DFT results

Compound & Space group & System & Theory & Result & experiment \\
\hline
TiNi2 & Fd-3m & - & PBEsol & density of states within about 0.2 eV of the Fermi level 1.325 states/eV per atom; shear modulus (Hill average) 99.37 GPa; Young's modulus (Hill average) 256.6 GPa; elastic constant C11 312.9 GPa; elastic constant C12 151.0 GPa; elastic constant C44 114.0 GPa & - \\
BaMgPd2Cd2 & P-3m1 & on the lattice of BaMgPd2Zn2 & LDA & density of states within about 0.2 eV of the Fermi level 0.384 states/eV per atom & - \\
Y$_2$ZrZn & P4mm & - & r2SCAN+SOC & density of states within about 0.2 eV of the Fermi level 1.341 states/eV per atom; mean Fermi velocity 1.984 10⁵ m/s & - \\
PtAu$_3$ & C2/m & ε$_{biax}$ = +1.2% in the (001) plane & HISS+SOC & density of states within about 0.2 eV of the Fermi level 0.281 states/eV per atom; mean Fermi velocity 9.503 10⁵ m/s; energy relative to the unstrained cell 1.710 meV/atom; mean in-plane stress, positive in tension 1.496 GPa & - \\
Eu$_3$InO & Pm$\bar{3}$m & - & PBEsol & density of states within about 0.2 eV of the Fermi level 3.391 states/eV per atom; spin polarisation near the Fermi level 72.76 %; largest spin moment on one atom 6.655 μB & - \\
TiSnSe$_4$ & C2/m & ε$_{biax}$ = +1.2% in the (100) plane & LDA & density of states within about 0.2 eV of the Fermi level 0.421 states/eV per atom; energy relative to the unstrained cell 2.010 meV/atom; mean in-plane stress, positive in tension 1.181 GPa & - \\
ZrMoGe4 & Cmmm & on the lattice of WMoGe4 & r2SCAN & density of states within about 0.2 eV of the Fermi level 0.334 states/eV per atom; Drude plasma energy (mean over directions) 5.189 eV; resistivity times mean free path, ρλ (mean over directions) 13.67 10⁻¹⁶ Ω m² & - \\
Co4Ti3Al & Im-3m & - & WC & density of states within about 0.2 eV of the Fermi level 0.796 states/eV per atom; spin polarisation near the Fermi level 35.34 %; largest spin moment on one atom 0.713 μB & - \\
Pd5AuCu2 & I4/mmm & - & HSE06 & density of states within about 0.2 eV of the Fermi level 0.573 states/eV per atom & - \\
MAX-phase V$_2$CGe & - & - & WC & density of states within about 0.2 eV of the Fermi level 0.671 states/eV per atom & - \\
YTi$_3$ & P6$_3$/mmc & in the unit cell of YZr$_3$ & r2SCAN & density of states within about 0.2 eV of the Fermi level 1.724 states/eV per atom & - \\
Sc$_3$TaN$_4$ & Cmmm & - & optB88-vdW & density of states within about 0.2 eV of the Fermi level 0.236 states/eV per atom & - \\
iron diantimonide (FeSb$_2$) & I4/mcm & - & PBEsol+SOC & density of states within about 0.2 eV of the Fermi level 0.938 states/eV per atom; largest spin moment on one atom 2.013 μB; largest orbital moment on one atom, in size 0.099 μB & - \\
TiGa2Al & I-4m2 & - & PBEsol+SOC & density of states within about 0.2 eV of the Fermi level 0.368 states/eV per atom; mean Fermi velocity 5.428 10⁵ m/s & - \\
SnPbGe$_4$ & Imm2 & +6.75% [010]/[100] shear strain & r2SCAN+SOC & density of states within about 0.2 eV of the Fermi level 0.132 states/eV per atom & - \\
MnAu$_4$ & I4/m & - & r2SCAN+rVV10 & density of states within about 0.2 eV of the Fermi level 0.284 states/eV per atom; spin polarisation near the Fermi level -5.36 %; largest spin moment on one atom 4.330 μB & ordered moment 4.15 μB (for Mn, ordered alloy) \\
Y$_3$Au$_2$In & P4/mmm & ε$_{biax}$ = +1% in the (100) plane & r2SCAN & density of states within about 0.2 eV of the Fermi level 0.571 states/eV per atom; energy relative to the unstrained cell 1.576 meV/atom; mean in-plane stress, positive in tension 1.036 GPa & - \\
AgCuSn & Cc & - & PBEsol & density of states within about 0.2 eV of the Fermi level 0.281 states/eV per atom; Drude plasma energy (mean over directions) 6.266 eV; resistivity times mean free path, ρλ (mean over directions) 12.49 10⁻¹⁶ Ω m² & - \\
Cu$_2$Al & Fm$\bar{3}$m & - & MS2 & density of states within about 0.2 eV of the Fermi level 0.384 states/eV per atom; mean Fermi velocity 11.24 10⁵ m/s & - \\
CaIr2SiP & I4mm & on the lattice of CaCo2SiP & optB88-vdW & density of states within about 0.2 eV of the Fermi level 0.335 states/eV per atom & - \\
Nb3W2Mo & Amm2 & - & r2SCAN+D3(BJ) & density of states within about 0.2 eV of the Fermi level 0.622 states/eV per atom & - \\
ScLiZnAl & F$\bar{4}$3m & - & r2SCAN & density of states within about 0.2 eV of the Fermi level 0.354 states/eV per atom; mean Fermi velocity 6.188 10⁵ m/s; Drude plasma energy (mean over directions) 4.695 eV; resistivity times mean free path, ρλ (mean over directions) 13.53 10⁻¹⁶ Ω m² & - \\
V$_2$MoCr & Fm$\bar{3}$m & uniaxial [110] strain of +1.5% & revTPSS & density of states within about 0.2 eV of the Fermi level 0.831 states/eV per atom; mean Fermi velocity 5.128 10⁵ m/s & - \\
InGeTe2 & R-3m & +1% uniaxial strain along [1-100], other dimensions held & vdW-DF3-opt1 & density of states within about 0.2 eV of the Fermi level 0.440 states/eV per atom; mean Fermi velocity 7.192 10⁵ m/s & - \\
Ba$_2$CuNiGe$_6$ & Amm2 & in the unit cell of Ba$_2$CuAgGe$_6$ & HSE06 & density of states within about 0.2 eV of the Fermi level 0.295 states/eV per atom & - \\
Au$_2$AgZn & Fm$\bar{3}$m & at a pressure of 16 GPa & HSE06 & density of states within about 0.2 eV of the Fermi level 0.214 states/eV per atom; mean Fermi velocity 16.72 10⁵ m/s & - \\
Ag$_2$Au & I4/mmm & - & LDA & density of states within about 0.2 eV of the Fermi level 0.291 states/eV per atom; mean Fermi velocity 11.46 10⁵ m/s & - \\
Ag$_5$Sn & C2 & ε$_{biax}$ = -2% in the (100) plane & vdW-DF3-opt2 & density of states within about 0.2 eV of the Fermi level 0.275 states/eV per atom & - \\
Y$_6$AlGaN$_2$ & Fm$\bar{3}$m & - & HSE06 & density of states within about 0.2 eV of the Fermi level 0.345 states/eV per atom & - \\
HfTi$_2$Mo & Immm & - & HSE06 & density of states within about 0.2 eV of the Fermi level 0.741 states/eV per atom; mean Fermi velocity 3.809 10⁵ m/s & - \\
Nd$_2$BiO$_2$ & I4/mmm & - & PBEsol+SOC & density of states within about 0.2 eV of the Fermi level 2.088 states/eV per atom; largest spin moment on one atom 2.853 μB; largest orbital moment on one atom, in size 2.156 μB & - \\
ErMnNi$_4$ & F$\bar{4}$3m & - & BLYP+U & density of states within about 0.2 eV of the Fermi level 1.759 states/eV per atom; spin polarisation near the Fermi level -77.17 %; largest spin moment on one atom 3.725 μB & - \\